We ran ωB97X-D3(BJ) on gaseous ReO3H⁻ (doublet, anion of: hydridotrioxorhenium) and found that its highest Hirshfeld atomic spin density on any O atom is 0.33 and its Hirshfeld atomic spin population of hydrogen is 0.01.
When gaseous SO2H2⁺ (doublet, cation of: dihydridodioxosulfur) is calculated with ωB97X-D3(BJ) (remark: the ion is at best metastable), the highest Hirshfeld atomic spin density on any O atom is 0.83 and the Hirshfeld ρs per H atom is 0.05.
We ran ωB97X-D3(BJ) on gaseous RuO2F⁺ (triplet, cation of: fluorodioxoruthenium) (remark: a ground state's spin is unsure) and found that its highest Hirshfeld atomic spin density on any O atom is 0.53 and its Hirshfeld atomic spin population of fluorine is 0.17.
When gaseous MoO2Cl(NEt2)⁺ (doublet, cation of: chloro(diethylamido)dioxomolybdenum) is calculated with ωB97X-D3(BJ) (remark: the ion is at best metastable), the highest Hirshfeld atomic spin density on any O atom is 0.06, the Hirshfeld atomic spin population of chlorine is 0.01 and the Hirshfeld spin population ρs(NEt₂) is 0.93.